We ran HSE06 hybrid DFT on SbClF₃ [Pm] and found that its theoretical energy gap is 4.01 eV.

We ran r2SCAN meta-GGA on AgAu3In [P21/m] and found that its volume-specific absorption cross-section σ_abs/V of a small sphere in H₂O (400–700 nm) is 22 μm²/μm³ and its volume-specific absorption cross-section σ_abs/V of a small sphere in H₂O (700–1350 nm) is 1.8 μm²/μm³.